First-principles data

Calculations on tetragonal Nb2 Ru3 Sc1 (space group P4/mmm) with r2SCAN meta-GGA yield a unscreened plasma energy of free electrons of 4.01 eV, a least unscreened plasma energy over polarisations of 2.56 eV, a lowest plasmon of 11.16 eV, a sunlight absorbed by an opaque piece of 42 %, a daylight through a 10 nm film of 15 % and a width of hyperbolic range of 0.00 eV.

With r2SCAN meta-GGA, we obtain for orthorhombic Ca2 Ga1 Ni9 (space group Cmmm) a shear modulus of 67.4 GPa, a Young's modulus of 173 GPa, a Poisson ratio of 0.29, a density of 6.88 g/cm³, a hydrostatic bulk modulus of 135 GPa and a universal anisotropy index of 0.13.